Computed values

When the neutral $\mathrm{V_{Au}}$ defect in a sheet of AuCoF$_6$ (32-atom simulation cell) is calculated with LDA+U, the work function is 7.81 eV.
When C substituting for O in ilmenite-type ZnTiO3 (R-3) (1 in 24) is calculated with HSE06, the computed widest gap near the Fermi level is 2.039 eV, the computed gap between filled and empty levels is 2.039 eV, the net spin moment of the cell is 2 μB and the largest spin moment on one atom is 1.027 μB. When undoped ZnTiO3 (R-3) is measured, the band gap is 3.1 eV.